[PBEsol, on the structure from r2SCAN+U] yttrium orthovanadate (space group I4_1/amd): electronic dielectric constant calculated with PBEsol = 4.28